Computed values

When Be2Ge2P3Sb (C2, no. 5) (at the lattice parameters of Be2Ge2P3As) is calculated with PET-MAD-S 1.6 (machine-learned potential), the Hill-averaged shear modulus GH is 55.68 GPa, the Hill-averaged Young's modulus is 139.9 GPa, the ν_VRH is 0.256, the isotropic aggregate VP is 6.266 km s⁻¹, the speed of sound (shear waves, polycrystal) is 3.587 km s⁻¹ and the θD from elastic constants is 451.6 K.
When Al4MoPt2 (R-3m, no. 166) is calculated with MACE-MPA-0 (machine-learned potential), the Hill-averaged shear modulus GH is 83.81 GPa, the Hill-averaged Young's modulus is 217.5 GPa, the C11 is 296.2 GPa, the C12 is 132.9 GPa, the C13 is 117.7 GPa and the C33 is 283.8 GPa.